Simulation summary

* the reaction Co(CH3CH(CH2)NC(CH3)NCH(CH3)CH3)(iPr-amd)* → Co(iPr-amd)* + CH3CH(CH2)NC(CH3)NCH(CH3)CH3* on Co(0001), iPr-amd: N,N'-diisopropylacetamidinate: r2SCAN+rVV10//rev-vdW-DF2 (remark: this method puts whole depositions too far uphill; its magnetic state may differ from rev-vdW-DF2's) reaction energy with each species adsorbed separately -0.30 eV
* Sr2Rh5B4 (Fmmm), r2SCAN structure, axes a < b < c: PBEsol + Boltzmann transport with a constant mean free path (remark: the same calculation in r2SCAN missed its lab check) low-field Hall coefficient R0 for H ∥ a at T = 295 K 1.51 ×10⁻¹⁰ m³/C, 295 K ordinary Hall coeff. (low field, B along b, − for electrons, + for holes) 6.04 ×10⁻¹⁰ m³/C, low-field ordinary RH (295 K, H ∥ c) 5.76 ×10⁻¹⁰ m³/C, direction-averaged ordinary low-field Hall coefficient RH at 295 K (negative for electrons) 4.43 ×10⁻¹⁰ m³/C
* H interstitial in an amorphous In-W mixed oxide (In:W = 14:1 by moles of metal), 156-atom sample no. 1, Fermi level at the conduction band minimum, against ½H2: HSE06 (relaxed in HSE06) (remark: a learned potential made the glass; not checked against measurements) lowest defect formation energy over all sites, charge state +1 -1.51 eV, formation energy at the most stable site in charge state -1 (hydride only at charge -1) 1.12 eV
* InGaZnO4 (amorphous, quench rate = 270 K/ps), O atom (bonded to 2 In, 1 Ga and 1 Zn at 1.84 to 2.35 Å), defect-free, quenched sample 4: LAK on r2SCAN geometries (remark: such values missed their lab check; a learned potential made the glass) oxygen-17 quadrupolar coupling C_Q -1.59 MHz
* dried a-SiO2 slab with a free OH coverage of 1.4 nm⁻² and strained Si exposed at the surface, N atom (in C4H10N; bonded to 2 C, and to Si of the surface) of reacted SiH2(NEt2)2 (split into C4H12NSi (on O) and C4H10N (on Si)), coverage 0.69 per nm²: r2SCAN ΔSCF on r2SCAN+rVV10 geometries (remark: not checked against measurements; one small patch, and a learned potential made the glass; the surface is metastable, as it has a lower form; other products may be lower) core-level N 1s binding-energy shift (relative to N bonded to 2 C and Si in gaseous SiH2(NEt2)2) 0.36 eV, initial-state part of the N 1s shift (relative to N bonded to 2 C and Si in gaseous SiH2(NEt2)2) 0.92 eV, final-state (screening) part of the N 1s shift (relative to N bonded to 2 C and Si in gaseous SiH2(NEt2)2) -0.56 eV
* gas-phase formation of a rearranged NiPr2⁺ ion via e⁻ + GeH3(NiPr2) → GeH3 + NiPr2⁺ + 2e⁻: r2SCAN-D4//ωB97X-D3(BJ) (remark: not checked against measurements) thermodynamic threshold energy at 0 K 7.88 eV
* gaseous Nb(NtBu)Br, name: bromo(tert-butylimido)niobium: ωB97M-V//ωB97X-D3(BJ) (remark: not checked against measurements) vertical ionization energy 6.95 eV, IE_ad 6.79 eV, electron affinity at the fixed neutral geometry 1.09 eV, EA_ad 1.48 eV, anion vertical detachment energy 1.77 eV
* gas-phase EI fragmentation pathway SnFI3 + e⁻ → SnI3 + F⁺ + 2e⁻: PBE0-D3(BJ)//ωB97X-D3(BJ) (remark: not checked against measurements) thermodynamic threshold energy at 0 K 21.70 eV
* gas-phase dissociative ionization e⁻ + ZnMe2(py) → ZnMe2 + pyridine⁺ + 2 e⁻, py: pyridine: PBE0-D3(BJ)//ωB97X-D3(BJ) (remark: not checked against measurements) thermodynamic threshold energy at 0 K 9.32 eV
* polar orthorhombic (Pca21) Hf0.5Zr0.5O2 with Sc on 6.25% of the cation sites and compensating vacancies on 1.56% of the O sites, clamped to the polar phase's (111) plane at +2% biaxial strain, in its own lowest orientation, one quasi-random Hf15Zr15Sc2O63 cell: r2SCAN+rVV10 (remark: not checked against measurements) short lattice constant of the pseudocubic cell 5.077 Å, median of the three pseudocubic lattice parameters 5.112 Å, max(apc, bpc, cpc) 5.284 Å
* amorphous Si3N4 with surface densities of 4.3 NH2 and 4.3 NH per nm², reaction [C5H7O2]* + HfCp2Cl2 → Cl* + [C5H7O2]Hf(C5H5)2Cl (HfCp2Cl2 = dichlorobis(cyclopentadienyl)hafnium) at a full inhibitor layer of acetylacetone (enol) (bound by Hacac + NH2* → C5H7O2* + NH3; 3.4 per nm²), 1.16 nm² cell, gas at 10 Pa: transition-state theory on rev-vdW-DF2//r2SCAN+rVV10 (remark: not checked against measurements; from a constrained structure, not a true saddle; its edge-sharing tetrahedra may be unusually reactive; one patch of a glass that a learned potential made; the final products' energy is unknown; the slab has a lower form; with estimated vibrations) log10 of the net rate per site in s⁻¹ at 150 °C, ignoring competing reactions -62.6, log10 of the net rate per site in s⁻¹ at 250 °C, ignoring competing reactions -51.1, log10 of the net rate per site in s⁻¹ at 350 °C, ignoring competing reactions -43.3
* diamond cubic Si (Fd-3m), C on Si's site next to interstitial N, charge 0, C1 symmetry, local vibrational mode: the 4th highest of 5: r²SCAN mode kinetic energy fraction on the defect C 0.78, fraction of the mode's kinetic energy on a Si atom 1.98 Å from the defect's C atom 0.11, fraction of the mode's kinetic energy on a Si atom 2.02 Å from the defect's C atom 0.04, fraction of the mode's kinetic energy on a Si atom 2.00 Å from the defect's C atom 0.02, fraction of the mode's kinetic energy on a Si atom 1.73 Å from the defect's N atom 0.02, angular deviation from ⟨110⟩ of the motion of the carbon atom in the defect 10 degrees